{"formula": "a shorted capacitor of wurtzite Al0.86B0.14N (0001) between WSi2(110) electrodes", "case": "8 cation planes thick, ordered alloy with zigzag chains of the rarer cation, tetragonal WSi2 strained to fit the film, single domain", "xc": "r2SCAN+rVV10", "remark": "not checked against measurements; an interface reacted", "out-of-plane electric field in the film (negative if it opposes the polarization) [MV/cm]": -3.0}
{"formula": "a shorted capacitor of wurtzite Al0.67Sc0.33N (0001) between Ti-ended TiN(111) electrodes", "case": "8 cation planes thick, ordered alloy with zigzag chains of the rarer cation, rock-salt TiN strained to fit the film, single domain, with In in place of all the outermost cations at its top interface, polarized toward the top interface", "xc": "r2SCAN+rVV10", "remark": "not checked against measurements; the electrode is strained by up to 5.6%; an interface reacted", "out-of-plane electric field in the film (negative if it opposes the polarization) [MV/cm]": 3.8}
{"formula": "orthorhombic (Pca2_1) Hf0.5Zr0.5O2(001) ferroelectric capacitor with Mo(110) electrodes at zero bias", "case": "8 cation planes thick, ordered alloy, bcc Mo strained to fit the film, single domain, polarization counted from cubic fluorite, with Sn in place of all the outermost cations at its top interface, polarized toward the top interface", "xc": "RPBE on r2SCAN+rVV10 geometries", "remark": "not checked against measurements; an interface reacted", "out-of-plane electric field in the film (negative if it opposes the polarization) [MV/cm]": 0.8}
{"formula": "orthorhombic (Pca2_1) HfO2(001) ferroelectric capacitor with W(110) electrodes at zero bias", "case": "8 cation planes thick, bcc W strained to fit the film, abrupt single-domain model, polarization counted from cubic fluorite, with 1/2 N added for each outermost cation at its top interface, polarized toward the top interface", "xc": "PBEsol on r2SCAN+rVV10 geometries", "remark": "not checked against measurements", "out-of-plane electric field in the film (negative if it opposes the polarization) [MV/cm]": 1.1}